Calculations on LiMoN2 in R3m with r²SCAN yield a modulus of elasticity in shear of 81 GPa and an E-modulus of 209 GPa. With r²SCAN, we obtain for Nb2Te in C2/m a bulk resistivity times mean free path, ρ0λ of 31.1 10⁻¹⁶ Ω m², a ρλ along the best axis of 27.6 10⁻¹⁶ Ω m², a resistivity × electron MFP, worst axis of 40.3 10⁻¹⁶ Ω m² and a signed spin polarisation of the current (majority +, minority −) of 0.00 %. Calculations on CsErTe2 in P63/mmc with r²SCAN+rVV10 (remark: 4f moments left out) yield a magnetic moment of 0.00 Bohr magnetons per atom. Calculations on Cu2BeGeSe4 in I-4 with r²SCAN yield a cell volume per atom of 20.3 Å^3/atom. Calculations on a (210)-oriented MgCdZn2S4 surface in Pc with r²SCAN yield a surface energy σ of 0.51 J m-2. Calculations on RbNa2HoI6 in C2 with r²SCAN, static, by perturbation theory yield a largest static nonlinear optical coefficient d for parallel polarisations of 0.17 pm/V and a static Kurtz–Perry effective NLO coefficient dKP of 0.10 pm/V. Calculations on Cs2K2OI2 in I4/mmm with DD-r²SCANH with spin-orbit coupling yield a calculated band gap of 4.24 eV. Calculations on Ba2OTe in P4/nmm with r²SCAN yield an ion-clamped dielectric constant (r²SCAN) of 4.83. With r²SCAN, we obtain for Li2HgSnTe4 in I-42m a cell volume per atom of 33.0 Å^3/atom. With r²SCAN+U, we obtain for Na5Co3F12 in P-62m (remark: the magnetic order is undecided) a highest magnetic moment on any atom of 2.81 Bohr magnetons, a μ_0M_s of 0.49 T, an abs(P(EF)) of 100 % and an energetic preference for ferromagnetism over the lowest-lying alternative ordering of 0.0 meV per magnetic atom. Calculations on K2MgSiTe4 in I-42m with HSE yield a cell volume per atom of 33.5 Å^3/atom. With r²SCAN, we obtain for CaMg2Cu9 in P63/mmc a crystallographic density Dx of 6.38 g/cm³, an energy above the convex hull of competing phases of -3 meV atom⁻¹, an atomization energy per atom of 3.50 eV/atom and a D(EF) of 0.32 per eV per atom. Calculations on Ti4SiN3 in P63/mmc with r²SCAN yield a magnetic moment of 0.00 Bohr magnetons per atom. With r²SCAN, we obtain for Nd2ZnSi3 in P6/mmm a width of the spectral range with hyperbolic behavior of 0.00 eV, a chroma of 11, a L* colour parameter of 79, an a* value of -2, a color coordinate b* of 11 and a lowest principal plasma energy of 2.67 eV. With r²SCAN, we obtain for Li3V4O12 in P1 (remark: the magnetic order is undecided) a magnetic moment of 0.00 Bohr magnetons per atom. Calculations on HfNi5 in F-43m with r²SCAN yield a highest magnetic moment on any atom of 0.64 Bohr magnetons, a μ_0M_s of 0.24 T, an abs(P(EF)) of 59 % and an energetic preference for ferromagnetism over the lowest-lying alternative ordering of 51 meV per magnetic atom. Calculations on ThTe2Cl2 in C2/m with HSE yield a cell volume per atom of 37.6 Å^3/atom. Calculations on SrGa2O4 in P63 with r²SCAN yield an E_form of -2.44 eV/atom. Calculations on a (110)-oriented HfAu surface in Pm-3m with GGA-PBEsol yield a WF of 4.27 eV. With r²SCAN, we obtain for a (112)-oriented TiPtSi surface in Pnma a surface energy σ of 2.00 J m-2. Calculations on the (11-20) surface of V6Mo in R-3 with r²SCAN yield a surface energy σ of 2.95 J m-2. With r²SCAN, we obtain for the (11-20) surface of CaNi2Zn3 in P6/mmm (no spin) a surface energy σ of 1.33 J m-2. With r²SCAN, we obtain for Nb4FeSi in P4/mcc a bulk modulus B0 of 187 GPa. With r²SCAN+U, we obtain for Na2MnGeO4 in Pc an E_form of -2.02 eV/atom.